{"formula": "La4Pt3Ag", "sg": "Pmm2", "xc": "DFT (r2SCAN)", "calculated density [g cm⁻³]": 9.92, "E_hull (compound itself excluded from the hull) [meV per atom]": 14, "DOS at the Fermi level [per eV per atom]": 0.79}
{"formula": "CuMg2AlSe4", "sg": "I-42m", "xc": "DFT (r2SCAN)", "κ_L along the highest-κ direction at 300 K (r2SCAN, BTE) [W/mK]": 5.64, "κ_L(isotopically pure)/κ_L(natural) − 1 (r2SCAN, 300 K) [%]": 1.88}
{"formula": "MgBe2N2", "sg": "I4/mcm", "xc": "hybrid DFT (HSE06)", "calculated energy gap [eV]": 3.75}
{"formula": "MgRuSn2", "sg": "P42/mnm", "xc": "r²SCAN with the gap of HSE06, with independent particles", "extinction coefficient k of the film at 193 nm": 2.52, "Re(ñ) of the film at 193 nm": 1.13, "layer thickness d (OD = 3, λ = 193 nm) [nm]": 44}
{"formula": "Cu3VTe3Se", "sg": "R3m", "case": "temperature: 300", "xc": "hybrid DFT (HSE06)", "largest principal value of the lattice thermal conductivity tensor at 300 K (HSE06, phonon BTE) [W/mK]": 4.79, "mean lattice contribution to the thermal conductivity at 300 K with all elements monoisotopic (Boltzmann equation, HSE06) [W/mK]": 4.62, "relative weight of the four-phonon channel in the scattering of phonons that carry heat, from HSE06-based Boltzmann transport at 300 K [%]": 12.0, "phonon MFP at 50% of cumulative κ_L at 300 K from the HSE06 Boltzmann transport equation [nm]": 75.5, "lattice thermal conductivity κ_a at 300 K (Boltzmann transport, HSE06 hybrid functional) [W/mK]": 4.43, "lattice contribution to the thermal conductivity along b at 300 K (Boltzmann transport, HSE06 hybrid functional) [W/mK]": 4.43}
{"formula": "Hf2Zr3N4", "sg": "P-3m1", "xc": "DFT (r2SCAN)", "absolute ratio of negative- to positive-Grüneisen mode contributions to thermal expansion at 300 K, calculated with r²SCAN [%]": 2, "direction-averaged CLTE at 300 K (full QHA with r2SCAN) [×10⁻⁶ K⁻¹]": 6.6, "mean thermal pressure coefficient over 300–1000 K (r2SCAN) [MPa/K]": 4.91}
{"formula": "Cs2Zn3SnP4", "sg": "C222", "xc": "r²SCAN+rVV10", "calculated density [g cm⁻³]": 4.68, "E_hull (compound itself excluded from the hull) [meV per atom]": 19, "atomization energy per atom [eV/atom]": 2.85}
{"formula": "Zn2Sn2Sb3P", "sg": "C2", "case": "(110) surface", "xc": "DFT (r2SCAN)", "remark": "may be polar", "surface energy [J/m²]": 0.59}
{"formula": "AgCuHgSiS4", "sg": "I-4", "xc": "r²SCAN+rVV10", "κ_L along the highest-κ direction at 300 K (r2SCAN, BTE) [W/mK]": 0.80}
{"formula": "AgMgGaSe3", "sg": "Cm", "xc": "MPB, on r²SCAN+rVV10 with the gap of HSE06", "minimum pitch between two waveguides at 1550 nm [nm]": 1622}
{"formula": "ordered GeTe0.25Se0.75", "sg": "Pmn2_1", "xc": "an independent-particle absorption spectrum (r²SCAN+rVV10, shifted to HSE06's gap)", "calculated offset of the absorption edge above E_g [eV]": 0.10, "birefringence Δn at 589 nm": 1.102, "refractive index n (λ = 589 nm)": 5.05}
{"formula": "Ta4FeGe", "sg": "P4/nbm", "xc": "Meep, on r²SCAN", "wire-grid polarizer extinction ratio at 248 nm [dB]": 36.4, "TM transmittance of the wire-grid polarizer at 248 nm [%]": 44}
{"formula": "ordered W0.8Mo0.2", "sg": "I4/m", "xc": "DFT (r2SCAN)", "energy width of the hyperbolic regime [eV]": 0.00, "C* value in CIELAB colour space": 3, "lightness index L*": 79.7, "a* (CIE 1976 L*a*b*)": -2, "CIELAB b*": 3, "minimum plasma energy over polarizations [eV]": 7.33}
{"formula": "NaLaScSbO6", "sg": "P2_1", "xc": "hybrid DFT (HSE06)", "ΔH_f [eV/atom]": -2.69}
{"formula": "Ti3Cu2", "sg": "I4/mmm", "xc": "DFT (r2SCAN)", "volume per atom [A^3/atom]": 14.7}
{"formula": "AlTi2O5", "sg": "Cmcm", "xc": "r²SCANh", "calculated minimum direct band gap [eV]": 1.08, "calculated density [g cm⁻³]": 3.91, "E_hull (compound itself excluded from the hull) [meV per atom]": 34}
{"formula": "Hg2GeSe4", "sg": "I-4", "xc": "r²SCAN+rVV10", "κ_L along the highest-κ direction at 300 K (r2SCAN, BTE) [W/mK]": 1.20}
{"formula": "TbZnSbO", "sg": "P4/nmm", "xc": "DFT (r2SCAN)", "ΔH_f [eV/atom]": -1.89}
{"formula": "Sc2N", "sg": "I41/amd", "xc": "DFT (r2SCAN)", "shear modulus [GPa]": 85, "elastic modulus (E) [GPa]": 207}
{"formula": "10H-SiC", "sg": "P3m1", "case": "(10-11) surface", "xc": "DFT (r2SCAN)", "remark": "may be polar", "surface energy [J/m²]": 3.39, "experiment": "SiC (hexagonal, P63mc): mean surface energy = 3 J/m²"}
{"formula": "ZnMnSi2O6", "sg": "C2/c", "xc": "DFT (r2SCAN)", "largest site-resolved magnetic moment [μ_B]": 4.19, "saturation magnetization [T]": 0.00, "E(lowest non-FM order) − E(FM) [meV per magnetic atom]": -2}
{"formula": "TmAG (thulium aluminium garnet)", "xc": "DD-RSH-CAM", "remark": "4f levels left out", "calculated DD-RSH-CAM minimum direct gap minus fundamental gap [eV]": 0.00}
{"formula": "chalcopyrite MgSiAs2", "sg": "I-42d", "case": "temperature: 300, mass of: Si, mass: 116.2", "xc": "Boltzmann equation in r²SCAN, with Si's mass set to 116.2", "Tr(κ_ph)/3 at T = 300 K from the phonon Boltzmann equation at the r2SCAN level, with one atomic species assigned a different mass [W/mK]": 15.09, "phonon thermal conductivity κ_ph in the highest-κ direction at 300 K, from the Boltzmann equation with r2SCAN and a modified mass for one element [W/mK]": 16.01, "lowest directional κ_L at 300 K (r2SCAN, phonon BTE, mass of one element altered) [W/mK]": 14.63, "lattice thermal conductivity anisotropy κ_max/κ_min at 300 K with one element's mass changed (BTE, r2SCAN)": 1.09, "κ_lat (avg., isotopically pure, 300 K, r2SCAN-BTE, mass of one element modified) [W/mK]": 15.32, "average frequency-normalised phonon broadening at 300 K from Boltzmann transport in r2SCAN with a modified mass for one element [%]": 0.60}
{"formula": "SmMn4Al8", "sg": "I4/mmm", "xc": "DFT (r2SCAN)", "shear modulus [GPa]": 80, "elastic modulus (E) [GPa]": 187}
{"formula": "LiSb4Te7", "sg": "P-3m1", "case": "wavelength: 633, thickness: 10", "xc": "r²SCAN+rVV10", "CIELAB b*": -1, "C* value in CIELAB colour space": 1, "flat-surface absorptance averaged over the solar spectrum [%]": 43, "visible light transmission (VLT) at 10 nm film thickness [%]": 10, "energy width of the hyperbolic regime [eV]": 0.00, "absolute reflectance anisotropy between polarizations at 633 nm [points]": 0}
{"formula": "ZrTi2Sb", "sg": "Cmcm", "xc": "DFT-PBEsol", "calculated density [g cm⁻³]": 6.66, "E_hull (compound itself excluded from the hull) [meV per atom]": -17, "DOS at the Fermi level [per eV per atom]": 0.83}
{"formula": "Ga5As3S3", "sg": "Cm", "xc": "a fit to the RPA's screening (on r²SCAN's bands)", "inverse screening radius [Å⁻¹]": 1.22}
{"formula": "zinc-blende ZnS", "sg": "F-43m", "xc": "an optimally tuned hybrid (PBE-based, with a spin-orbit correction)", "calculated difference between the minimum direct gap and the fundamental gap with the optimally tuned hybrid functional [eV]": 0.00}
{"formula": "Zr4CuGe", "sg": "I422", "xc": "DFT (r2SCAN)", "ΔH_f [eV/atom]": -0.44}
{"formula": "SrGeTeO6", "sg": "P312", "xc": "Boltzmann equation in r²SCAN", "fractional contribution of intermode tunnelling to κ_ph at T = 300 K from the phonon Boltzmann equation in r2SCAN [%]": 2.01, "ratio of maximum to minimum directional lattice thermal conductivity at 300 K from the Boltzmann transport equation with the r2SCAN functional": 2.15, "300 K lattice thermal conductivity (LTC) in the lowest-κ direction from r2SCAN Boltzmann transport calculations [W/mK]": 5.71, "average phonon linewidth-to-frequency ratio at 300 K from the Boltzmann transport equation with r2SCAN [%]": 1.08, "avg. lattice thermal conductivity (LTC) at 300 K with the r2SCAN meta-GGA [W/mK]": 10.11}
{"formula": "Sc4GaS3", "sg": "I4/mmm", "xc": "r²SCAN with the coupling to phonons", "Sommerfeld coefficient γ (r2SCAN, SOC-corrected where applicable) [mJ/(mol K²)]": 5.83}
{"formula": "ZnTi3N2", "sg": "P6_3/mmc", "xc": "DFT (r2SCAN)", "shear modulus [GPa]": 117, "elastic modulus (E) [GPa]": 287}